compound  space group  functional  remark  result
AsBaBi  P21/m, No. 11  r²SCAN+rVV10  -  elastic constant (C46) 3.4 GPa
Mo2(PO4)3  P-1  r²SCAN+U  -  elastic constant (C44) 57.5 GPa; elastic constant (C55) 54.0 GPa; elastic constant (C66) 52.1 GPa; elastic constant (C14) -5.0 GPa; elastic constant (C15) -4.2 GPa; elastic constant (C16) -0.1 GPa
GaNi2RuSc4  R-3m, No. 166  r2SCAN  -  elastic constant (C11) 184 GPa; elastic constant (C12) 84.5 GPa; elastic constant (C13) 70.2 GPa; elastic constant (C33) 192 GPa; elastic constant (C44) 53.5 GPa; elastic constant (C14) -9.7 GPa
C14H12N2O2  Pc  r²SCAN+rVV10  -  elastic constant (C44) 4.8 GPa; elastic constant (C55) 8.3 GPa; elastic constant (C66) 7.3 GPa; elastic constant (C15) -2.6 GPa; elastic constant (C25) 5.4 GPa; elastic constant (C35) -1.7 GPa
C9H14CuF3O3S  P-1, No. 2  r²SCAN+rVV10  -  elastic constant (C44) 6.9 GPa; elastic constant (C55) 6.4 GPa; elastic constant (C66) 6.5 GPa; elastic constant (C14) 0.9 GPa; elastic constant (C15) 1.0 GPa; elastic constant (C16) -0.8 GPa
As2BiSn  R-3m, No. 166  r²SCAN+rVV10  -  elastic constant (C11) 116 GPa; elastic constant (C12) 42.5 GPa; elastic constant (C13) 57.0 GPa; elastic constant (C33) 108 GPa; elastic constant (C44) 52.4 GPa; elastic constant (C14) 20.0 GPa
Rh3Sc2Sn  P-3m1, No. 164  r2SCAN  elastically unstable  elastic constant (C11) 237 GPa; elastic constant (C12) 137 GPa; elastic constant (C13) 117 GPa; elastic constant (C33) 259 GPa; elastic constant (C44) 13.4 GPa; elastic constant (C14) -39.4 GPa
Al6Mn6Ti  Imm2, No. 44  r2SCAN  -  elastic constant (C44) 79.3 GPa; elastic constant (C55) 67.2 GPa; elastic constant (C66) 68.6 GPa
TiAgZn6  P4/mmm  r2SCAN  -  elastic constant (C11) 178 GPa; elastic constant (C12) 51.4 GPa; elastic constant (C13) 86.2 GPa; elastic constant (C33) 142 GPa; elastic constant (C44) 67.8 GPa; elastic constant (C66) 32.1 GPa
La5Pt2Sn  I4/mcm  r2SCAN  -  elastic constant (C11) 77.1 GPa; elastic constant (C12) 56.2 GPa; elastic constant (C13) 39.4 GPa; elastic constant (C33) 67.3 GPa; elastic constant (C44) 17.4 GPa; elastic constant (C66) 17.0 GPa
ClK3OS3W  Pca21, No. 29  r²SCAN+rVV10  -  elastic constant (C11) 40.3 GPa; elastic constant (C12) 13.5 GPa; elastic constant (C13) 12.5 GPa; elastic constant (C22) 40.2 GPa; elastic constant (C23) 13.8 GPa; elastic constant (C33) 42.0 GPa
Ag3AuTe2  I4132, No. 214  r2SCAN  -  elastic constant (C11) 57.7 GPa; elastic constant (C12) 40.4 GPa; elastic constant (C44) 14.1 GPa